Computed values

compound	symmetry	method	result
Sn4Si2Se3S5	P1	G0W0@r²SCAN (with r²SCAN's spin-orbit coupling added)	calculated least direct gap by G0W0 with spin-orbit coupling 2.54 eV; calculated excess of the least direct gap over the band gap by G0W0 with spin-orbit coupling 0.09 eV
ZrNbAs	Pnma	r²SCAN	volume 18.3 Å³/atom
KTiSiO4F	Pna21	r²SCAN	calculated band gap 3.47 eV
SmBiV2W2O12	Pc	r²SCAN+U	volume 12.1 Å³/atom
Zn3Al	P4/mmm	r²SCAN	root-mean-square Fermi velocity 15.76 10⁵ m/s; plasma frequency along a 11.43 eV; plasma frequency along b 11.43 eV; plasma frequency along c 11.05 eV
Hf2CN	P63/mmc	r²SCAN	volume 12.0 Å³/atom
MgCd2P2	P-3m1	HSE06 with spin-orbit coupling where it matters	mean electron mass 0.22 m_e
Ti3Co2Cu2Sb4	R-3m	r²SCAN	bulk modulus 117 GPa